At the harmonic transition-state theory on rev-vdW-DF2 level, Si–hfac bond cleavage on Ru(0001) (SiOC(CF$_{3}$)(CHC(CF$_{3}$)(O))* → hfac* + Si*) (hfac: hexafluoroacetylacetonate) (remark: this method missed its lab check on barriers) shows a 200 °C forward rate constant, log10(k/s⁻¹) of 7.9, a 300 °C forward rate constant, log10(k/s⁻¹) of 8.8, a 400 °C forward rate constant, log10(k/s⁻¹) of 9.4 and a log10(k$_{rev}$/s⁻¹) at 300 °C, per site at unit coverages of 8.5.
At the harmonic transition-state theory on rev-vdW-DF2 level, dissociation of adsorbed SiClI into SiI* and Cl* on Si-terminated TaSi$_{2}$(10-12) (remark: this method missed its lab check on barriers) shows a 200 °C forward rate constant, log10(k/s⁻¹) of 8.5, a 300 °C forward rate constant, log10(k/s⁻¹) of 9.2, a 400 °C forward rate constant, log10(k/s⁻¹) of 9.7 and a log10(k$_{rev}$/s⁻¹) at 300 °C, per site at unit coverages of 3.3.
At the harmonic transition-state theory on optB88-vdW//rev-vdW-DF2 level, the conversion of adsorbed Ti(NH$_{2}$)Cl$_{3}$ to adsorbed Ti(HCl)(NH)Cl$_{2}$ on the N/Ti-terminated TiN(100) surface (remark: the same calculation in rev-vdW-DF2 missed its lab check on barriers) shows a 200 °C forward rate constant, log10(k/s⁻¹) of -13.1, a 300 °C forward rate constant, log10(k/s⁻¹) of -8.1, a 400 °C forward rate constant, log10(k/s⁻¹) of -4.6 and a log10(k_−1/s⁻¹), reverse step, T = 300 °C of 11.1.
According to harmonic transition-state theory on RPBE//rev-vdW-DF2, the reaction Ir(MeCp)(chd)* → Ir(cyclo[CH2CHCHCHCHCH])(MeCp)* + H* on Ir(111) precovered with 1.2 (MeCp) per nm² (1.61 nm² cell, chd: 1,3-cyclohexadiene) (remark: may be too fast, as any rise to the separated fragments isn't counted; the reactant is unbound in this method, so this means little) has a 200 °C forward rate constant, log10(k/s⁻¹) of 3.0, a 300 °C forward rate constant, log10(k/s⁻¹) of 4.6 and a 400 °C forward rate constant, log10(k/s⁻¹) of 5.7.
According to harmonic transition-state theory on r2SCAN+rVV10//rev-vdW-DF2, Mo(C$_{2}$H$_{4}$)Cl$_{3}$* → MoCl$_{3}$* + C$_{2}$H$_{4}$* on Mo(110) (remark: the same calculation in rev-vdW-DF2 missed its lab check on barriers; further bonds break past the saddle) has a 200 °C forward rate constant, log10(k/s⁻¹) of 6.9, a 300 °C forward rate constant, log10(k/s⁻¹) of 8.0, a 400 °C forward rate constant, log10(k/s⁻¹) of 8.7 and a log10(k$_{rev}$/s⁻¹) at 300 °C, per site at unit coverages of 12.0.
According to harmonic transition-state theory on rev-vdW-DF2, dissociation of adsorbed SiHCl$_{2}$ into SiHCl* and Cl* on Si-terminated Mo$_{5}$Si$_{3}$(110) (remark: this method missed its lab check on barriers) has a 200 °C forward rate constant, log10(k/s⁻¹) of 3.8, a 300 °C forward rate constant, log10(k/s⁻¹) of 5.4, a 400 °C forward rate constant, log10(k/s⁻¹) of 6.5 and a log10(k$_{rev}$/s⁻¹) at 300 °C, per site at unit coverages of 3.2.
According to harmonic transition-state theory on rev-vdW-DF2, the reaction WHCp2* → WH(Cp)* + (Cp)* on W(110) (remark: this method missed its lab check on barriers) has a 200 °C forward rate constant, log10(k/s⁻¹) of 10.3, a 300 °C forward rate constant, log10(k/s⁻¹) of 10.7, a 400 °C forward rate constant, log10(k/s⁻¹) of 11.0 and a log10(k$_{rev}$/s⁻¹) at 300 °C, per site at unit coverages of 8.2.
At the harmonic transition-state theory on optB88-vdW//rev-vdW-DF2 level, the reaction Ti(N(CH3)2)2* → Ti(N(CH3)2)* + N(CH3)2* on Si/Ti-terminated C54-TiSi2(131) (axes a < b < c) (remark: the same calculation in rev-vdW-DF2 missed its lab check on barriers) shows a 200 °C forward rate constant, log10(k/s⁻¹) of -4.8, a 300 °C forward rate constant, log10(k/s⁻¹) of -1.7, a 400 °C forward rate constant, log10(k/s⁻¹) of 0.5 and a log10(k$_{rev}$/s⁻¹) at 300 °C, per site at unit coverages of 6.8.
According to harmonic transition-state theory on optB88-vdW//rev-vdW-DF2, the reaction AlF* + H* → Al* + HF* on Al/Ni-terminated NiAl(110) (remark: the same calculation in rev-vdW-DF2 missed its lab check on barriers; no saddle was found on the path) has a log10 of the forward rate coefficient in s⁻¹ per surface site at 200 °C, for unit coverages of the reactants of -11.7, a log10 of the forward rate coefficient in s⁻¹ per surface site at 300 °C, for unit coverages of the reactants of -7.0 and a log10 of the forward rate coefficient in s⁻¹ per surface site at 400 °C, for unit coverages of the reactants of -3.7.
At the harmonic transition-state theory on rev-vdW-DF2 level, CCC(ads) → C2(ads) + C(ads) on Rh(211) (remark: this method missed its lab check on barriers) shows a 200 °C forward rate constant, log10(k/s⁻¹) of 2.5, a 300 °C forward rate constant, log10(k/s⁻¹) of 4.4, a 400 °C forward rate constant, log10(k/s⁻¹) of 5.7 and a log10(k$_{rev}$/s⁻¹) at 300 °C, per site at unit coverages of -4.5.
At the harmonic transition-state theory on rev-vdW-DF2 level, the reaction CH3C* → CH3* + C* on Si-terminated hexagonal MoSi2(10-11) (remark: this method missed its lab check on barriers) shows a 200 °C forward rate constant, log10(k/s⁻¹) of -7.3, a 300 °C forward rate constant, log10(k/s⁻¹) of -3.7, a 400 °C forward rate constant, log10(k/s⁻¹) of -1.2 and a log10(k$_{rev}$/s⁻¹) at 300 °C, per site at unit coverages of -5.1.
At the harmonic transition-state theory on optB88-vdW//rev-vdW-DF2 level, the reaction Ti(N(CH3)2)2Cl2* + AlH3* → Ti(N(CH3)2)2Cl* + AlH3Cl* on Al-terminated Al3Ti(110) (remark: the same calculation in rev-vdW-DF2 missed its lab check on barriers) shows a log10 of the forward rate coefficient in s⁻¹ per surface site at 200 °C, for unit coverages of the reactants of 5.6, a log10 of the forward rate coefficient in s⁻¹ per surface site at 300 °C, for unit coverages of the reactants of 6.9, a log10 of the forward rate coefficient in s⁻¹ per surface site at 400 °C, for unit coverages of the reactants of 7.9 and a log10(k$_{rev}$/s⁻¹) at 300 °C, per site at unit coverages of 5.3.
According to harmonic transition-state theory on optB88-vdW//rev-vdW-DF2, the surface reaction MoO$_{2}$(NH$_{3}$)(ads) → MoO$_{2}$(NH$_{2}$)(ads) + H(ads) on the Mo/N-terminated (001) plane of β-Mo$_{2}$N (remark: the same calculation in rev-vdW-DF2 missed its lab check on barriers) has a 200 °C forward rate constant, log10(k/s⁻¹) of -0.5, a 300 °C forward rate constant, log10(k/s⁻¹) of 1.7, a 400 °C forward rate constant, log10(k/s⁻¹) of 3.2 and a log10(k$_{rev}$/s⁻¹) at 300 °C, per site at unit coverages of -1.6.
At the harmonic transition-state theory on RPBE//rev-vdW-DF2 level, the surface reaction HI(ads) → H(ads) + I(ads) on Al/Co-terminated CoAl(110) (remark: the saddle is mainly another motion than the bond's breaking) shows a 200 °C forward rate constant, log10(k/s⁻¹) of 11.8, a 300 °C forward rate constant, log10(k/s⁻¹) of 11.9, a 400 °C forward rate constant, log10(k/s⁻¹) of 12.0, a log10(k$_{rev}$/s⁻¹) at 300 °C, per site at unit coverages of -6.2 and a common logarithm of the reaction probability per molecule striking the surface from the gas at 300 °C of -2.1.
According to harmonic transition-state theory on RPBE//rev-vdW-DF2, the surface reaction CH$_{3}$CH(CH$_{3}$)NC(CH$_{3}$)O(ads) + O(ads) → CH$_{3}$C(CH$_{3}$)NC(CH$_{3}$)O(ads) + OH(ads) on Cu(111) has a log10 of the forward rate coefficient in s⁻¹ per surface site at 200 °C, for unit coverages of the reactants of 5.6, a log10 of the forward rate coefficient in s⁻¹ per surface site at 300 °C, for unit coverages of the reactants of 6.9, a log10 of the forward rate coefficient in s⁻¹ per surface site at 400 °C, for unit coverages of the reactants of 7.8 and a log10(k$_{rev}$/s⁻¹) at 300 °C, per site at unit coverages of 11.4.
According to harmonic transition-state theory on r2SCAN+rVV10//rev-vdW-DF2, the reaction Rh(acac)3* → Rh(acac)2* + acac* on Si-terminated MnP-type RhSi(011) (axes b < a < c) (acac: acetylacetonate) (remark: the same calculation in rev-vdW-DF2 missed its lab check on barriers; the path may rise further; only an estimate, as no saddle converged) has a 200 °C forward rate constant, log10(k/s⁻¹) of 7.9, a 300 °C forward rate constant, log10(k/s⁻¹) of 9.0, a 400 °C forward rate constant, log10(k/s⁻¹) of 9.8, a log10(k$_{rev}$/s⁻¹) at 300 °C, per site at unit coverages of -21.9 and a common logarithm of the reaction probability per molecule striking the surface from the gas at 300 °C of 0.0.
According to harmonic transition-state theory on optB88-vdW//rev-vdW-DF2, the reaction ZnCl* + H* → Zn* + HCl* on Co(0001) (remark: the same calculation in rev-vdW-DF2 missed its lab check on barriers; probably too high; only an estimate, as no saddle converged) has a log10 of the forward rate coefficient in s⁻¹ per surface site at 200 °C, for unit coverages of the reactants of -4.0, a log10 of the forward rate coefficient in s⁻¹ per surface site at 300 °C, for unit coverages of the reactants of -0.7, a log10 of the forward rate coefficient in s⁻¹ per surface site at 400 °C, for unit coverages of the reactants of 1.7 and a log10(k$_{rev}$/s⁻¹) at 300 °C, per site at unit coverages of 11.2.
At the harmonic transition-state theory on r2SCAN+rVV10//rev-vdW-DF2 level, Al(CH$_{3}$)$_{2}$* → Al(CH$_{3}$)* + CH$_{3}$* on Ni(111) (remark: the same calculation in rev-vdW-DF2 missed its lab check on barriers) shows a 200 °C forward rate constant, log10(k/s⁻¹) of 12.2, a 300 °C forward rate constant, log10(k/s⁻¹) of 12.2, a 400 °C forward rate constant, log10(k/s⁻¹) of 12.2 and a log10(k$_{rev}$/s⁻¹) at 300 °C, per site at unit coverages of 7.9.
At the harmonic transition-state theory on RPBE//rev-vdW-DF2 level, cleavage of the bond between Al and one CH$_{3}$CH(CH$_{2}$)CH$_{3}$ ligand in Al(CH$_{3}$CH(CH$_{2}$)CH$_{3}$)2(Me-amd)* yielding Al(CH$_{3}$CH(CH$_{2}$)CH$_{3}$)(Me-amd)* and CH$_{3}$CH(CH$_{2}$)CH$_{3}$* on the Al/Ir termination of IrAl(110) (Me-amd: N,N'-dimethylacetamidinate) shows a 200 °C forward rate constant, log10(k/s⁻¹) of 10.6, a 300 °C forward rate constant, log10(k/s⁻¹) of 11.0, a 400 °C forward rate constant, log10(k/s⁻¹) of 11.3, a log10(k$_{rev}$/s⁻¹) at 300 °C, per site at unit coverages of 2.1 and a common logarithm of the reaction probability per molecule striking the surface from the gas at 300 °C of -11.7.
According to harmonic transition-state theory on RPBE//rev-vdW-DF2, scission of CH$_{3}$F* into CH$_{3}$* and F* on the (011) face of PtSi terminated by Si (axes b < a < c) has a 200 °C forward rate constant, log10(k/s⁻¹) of 6.6, a 300 °C forward rate constant, log10(k/s⁻¹) of 7.5, a 400 °C forward rate constant, log10(k/s⁻¹) of 8.2, a log10(k$_{rev}$/s⁻¹) at 300 °C, per site at unit coverages of -18.8 and a common logarithm of the reaction probability per molecule striking the surface from the gas at 300 °C of -7.3.
According to harmonic transition-state theory on r2SCAN+rVV10//rev-vdW-DF2, chlorine transfer from adsorbed SiCl$_{2}$OCH(CH$_{2}$N(CH$_{3}$)$_{2}$)(CH$_{3}$) to the Ni/Si-terminated NiSi(111) surface leaving adsorbed SiClOCH(CH$_{2}$N(CH$_{3}$)$_{2}$)(CH$_{3}$) (remark: the same calculation in rev-vdW-DF2 missed its lab check on barriers) has a 200 °C forward rate constant, log10(k/s⁻¹) of 11.1, a 300 °C forward rate constant, log10(k/s⁻¹) of 11.4, a 400 °C forward rate constant, log10(k/s⁻¹) of 11.6 and a log10(k$_{rev}$/s⁻¹) at 300 °C, per site at unit coverages of 5.1.
According to harmonic transition-state theory on rev-vdW-DF2, the splitting of surface-bound SiH$_{2}$SiH$_{2}$ into 2 surface-bound SiH$_{2}$ fragments on the ruthenium/silicon-terminated (110) face of CsCl-type RuSi (remark: this method missed its lab check on barriers; a bond is so stretched that an adsorbate may be little more than its pieces) has a 200 °C forward rate constant, log10(k/s⁻¹) of 5.4, a 300 °C forward rate constant, log10(k/s⁻¹) of 6.6 and a 400 °C forward rate constant, log10(k/s⁻¹) of 7.5.
At the harmonic transition-state theory on r2SCAN+rVV10//rev-vdW-DF2 level, the reaction Pt(CH3)(CO)* → Pt(CH3)* + CO* on Pt(111) (remark: the same calculation in rev-vdW-DF2 missed its lab check on barriers) shows a 200 °C forward rate constant, log10(k/s⁻¹) of 9.6, a 300 °C forward rate constant, log10(k/s⁻¹) of 10.2, a 400 °C forward rate constant, log10(k/s⁻¹) of 10.6 and a log10(k$_{rev}$/s⁻¹) at 300 °C, per site at unit coverages of 9.7.
At the harmonic transition-state theory on optB88-vdW//rev-vdW-DF2 level, splitting of AlH(CH$_{3}$)$_{2}$Cl* into AlH(CH$_{3}$)Cl* and CH$_{3}$* on Al-terminated γ-TiAl(110) (remark: the same calculation in rev-vdW-DF2 missed its lab check on barriers; a bond is so stretched that an adsorbate may be little more than its pieces; a lower path, on which other bonds change too, may exist; further bonds break past the saddle) shows a 200 °C forward rate constant, log10(k/s⁻¹) of 9.8, a 300 °C forward rate constant, log10(k/s⁻¹) of 10.4 and a 400 °C forward rate constant, log10(k/s⁻¹) of 10.7.